[PET-MAD-S 1.6 (machine-learned potential)] PbSn4SeTe4 [I4mm]: formation energy per atom = -0.34 eV per atom